Calculated properties

Task: estimate the DFT-PBEsol result for MgAs3P (Pc).
Answer: G_VRH 28.17 GPa, aggregate Young's modulus Y (VRH) 71.30 GPa, largest normal-mode wavenumber at the simulation cell's Brillouin-zone center 372.9 cm-1, mixing enthalpy with respect to P21/c MgP4 and P21/c MgAs4 19.80 meV per atom, Poisson's ratio (Hill) 0.266 and speed of sound (longitudinal, polycrystalline) 4.577 km s⁻¹

Q: What does HISS give for Al3GaC2O2 (Fmm2, no. 42)?
A: The G_VRH is 103.3 GPa, the aggregate Young's modulus Y (VRH) is 255.9 GPa, the largest normal-mode wavenumber at the simulation cell's Brillouin-zone center is 853.7 cm-1, the mixing enthalpy with respect to P-4m2 Al2CO and P-4m2 Ga2CO is -13.13 meV per atom, the Poisson's ratio (Hill) is 0.238 and the speed of sound (longitudinal, polycrystalline) is 8.866 km s⁻¹.

Task: estimate the DFT-PBEsol result for BaCaBiTaO6 (R3, no. 146).
Answer: G_VRH 52.45 GPa, aggregate Young's modulus Y (VRH) 137.1 GPa, elastic stiffness coefficient c11 216.6 GPa, elastic stiffness coefficient c12 100.2 GPa and elastic stiffness coefficient c13 75.16 GPa

Task: estimate the DFT-PBEsol result for AlB2N3 (Imm2, no. 44).
Answer: G_VRH 216.7 GPa, aggregate Young's modulus Y (VRH) 524.5 GPa, Poisson's ratio (Hill) 0.210, empirical Vickers hardness estimate 32.71 GPa and speed of sound (longitudinal, polycrystalline) 13.06 km s⁻¹

Q: What does MACE-MPA-0+D3(BJ) (machine-learned potential) give for MgCd3S2Se2 (Fmm2, no. 42)?
A: The G_VRH is 12.65 GPa, the aggregate Young's modulus Y (VRH) is 35.01 GPa, the Poisson's ratio (Hill) is 0.384, the speed of sound (longitudinal, polycrystalline) is 3.822 km s⁻¹, the v_t (polycrystal) is 1.656 km s⁻¹ and the Debye temperature (elastic) is 187.3 K.

Q: What does SevenNet-0 (machine-learned potential) give for MgZn4S3Te2 (Cm)?
A: The G_VRH is 17.20 GPa, the aggregate Young's modulus Y (VRH) is 46.49 GPa, the largest normal-mode wavenumber at the simulation cell's Brillouin-zone center is 296.5 cm-1, the Poisson's ratio (Hill) is 0.351, the speed of sound (longitudinal, polycrystalline) is 4.152 km s⁻¹ and the v_t (polycrystal) is 1.987 km s⁻¹.

Task: estimate the DFT-r2SCAN result for La2TlO4F (C2/m, no. 12).
Answer: G_VRH 48.74 GPa, aggregate Young's modulus Y (VRH) 128.8 GPa, Poisson's ratio (Hill) 0.322, speed of sound (longitudinal, polycrystalline) 4.838 km s⁻¹ and v_t (polycrystal) 2.480 km s⁻¹

Task: estimate the GFN1-xTB (tight binding) result for Pb4SnSe5 (C2/m).
Answer: G_VRH 49.13 GPa, aggregate Young's modulus Y (VRH) 126.2 GPa, Poisson's ratio (Hill) 0.285, speed of sound (longitudinal, polycrystalline) 4.294 km s⁻¹, v_t (polycrystal) 2.355 km s⁻¹ and Debye temperature (elastic) 266.8 K

Q: What does DFT-PBEsol give for RbKCd2As2 (P-3m1, no. 164)?
A: The G_VRH is 17.88 GPa, the aggregate Young's modulus Y (VRH) is 44.36 GPa, the elastic stiffness coefficient c11 is 83.58 GPa, the elastic stiffness coefficient c12 is 35.31 GPa, the elastic stiffness coefficient c13 is 9.16 GPa and the elastic stiffness coefficient c33 is 28.78 GPa.

Task: estimate the rVV10 result for ZrSn2S3Se3 (P3m1, no. 156).
Answer: G_VRH 20.44 GPa, aggregate Young's modulus Y (VRH) 51.60 GPa, elastic stiffness coefficient c11 106.8 GPa, elastic stiffness coefficient c12 29.75 GPa and elastic stiffness coefficient c13 16.02 GPa

Task: estimate the DFT-PBEsol result for InGa2Sb3 (Cmc21, no. 36).
Answer: G_VRH 25.80 GPa, aggregate Young's modulus Y (VRH) 65.58 GPa, Poisson's ratio (Hill) 0.271, empirical Vickers hardness estimate 3.896 GPa, speed of sound (longitudinal, polycrystalline) 3.820 km s⁻¹ and v_t (polycrystal) 2.141 km s⁻¹

Q: What does PET-OMat-S (machine-learned potential) give for LiRhTe2 (P-3m1, no. 164)?
A: The G_VRH is 27.11 GPa, the aggregate Young's modulus Y (VRH) is 69.12 GPa, the elastic stiffness coefficient c11 is 118.5 GPa, the elastic stiffness coefficient c12 is 47.48 GPa, the elastic stiffness coefficient c13 is 34.44 GPa and the elastic stiffness coefficient c33 is 47.62 GPa.

Task: estimate the SevenNet-l3i5 (machine-learned potential) result for ZrTiV2N4 (Pmmm).
Answer: G_VRH 93.95 GPa, aggregate Young's modulus Y (VRH) 246.5 GPa, Poisson's ratio (Hill) 0.312, speed of sound (longitudinal, polycrystalline) 7.488 km s⁻¹, v_t (polycrystal) 3.916 km s⁻¹ and Debye temperature (elastic) 604.1 K

Task: estimate the PET-MAD-S 1.6 (machine-learned potential) result for TaNb4 (I4/m, no. 87).
Answer: G_VRH 17.71 GPa, aggregate Young's modulus Y (VRH) 50.43 GPa, elastic stiffness coefficient c11 135.4 GPa, elastic stiffness coefficient c12 100.8 GPa, elastic stiffness coefficient c13 96.07 GPa and elastic stiffness coefficient c33 140.9 GPa

Q: What does DFT-r2SCAN give for InAl5N6 (R3, no. 146)?
A: The G_VRH is 115.6 GPa, the aggregate Young's modulus Y (VRH) is 290.3 GPa, the elastic stiffness coefficient c11 is 369.8 GPa, the elastic stiffness coefficient c12 is 133.0 GPa and the elastic stiffness coefficient c13 is 104.2 GPa.

Q: What does rev-vdW-DF2 give for NaSnAs (P63mc, no. 186)?
A: The G_VRH is 16.99 GPa, the aggregate Young's modulus Y (VRH) is 42.46 GPa, the elastic stiffness coefficient c11 is 64.33 GPa, the elastic stiffness coefficient c12 is 14.75 GPa and the elastic stiffness coefficient c13 is 17.72 GPa.